Computed values

Mg4ZnSTe3Se (space group P1) was studied in SCAN0 (remark: doubtful: it includes the strain energy of another functional's geometry), where its energy of mixing from Mg4ZnSSe4 and Mg4ZnSTe4 in the P1 structure equals 10.59 meV/atom.